## Rh2As2TeSe [P21]
SCAN0 results
mixing energy relative to RhAsTe and RhAsSe in the P213 structure: 25.70 meV per atom